Simulation summary

ordered Ta0.25Nb0.75SSe (space group P3m1, trigonal), neutral sulfur self-interstitial (S_i), 36-atom supercell; rev-vdW-DF2; density of electronic states g(E) within roughly 0.4 eV on either side of the Fermi level 0.592 states/eV per atom
NiAl3 (space group C2/m), (010) surface, 5.6 Å film; EAM (force field); surface energy 1.38 J/m²
SrPb2F6 (space group P-3m1); WC (remark: doubtful: it includes the strain energy of another functional's geometry); heat of formation -2.87 eV/atom
Sb2SSeTe (space group R3m, rhombohedral), isolated sheet, 3 layers thick; r2SCAN+D3(BJ); cleaving energy 0.35 J/m²
rhombohedral CsGeBr3 (space group R3m); PBE+D3; computed band gap 1.49 eV
hafnium zirconium carbide (Hf2ZrC3) (space group P-3m1, trigonal), neutral missing zirconium atom (v_Zr), 24-atom supercell; r2SCAN; density of electronic states g(E) within roughly 0.4 eV on either side of the Fermi level 0.284 states/eV per atom
intermetallic Ru2Ni (space group P-3m1, trigonal); PBE; density of electronic states g(E) within roughly 0.4 eV on either side of the Fermi level 1.298 states/eV per atom
Pb2SnS2Se (space group P3m1, trigonal), neutral missing tin atom (v_Sn), in-plane strain: +1% biaxial, plane: (0001), cell size: 24 atoms, μ_i = μ_i(pure element); PET-OMat-S (machine-learned potential); energy of formation 1.47 eV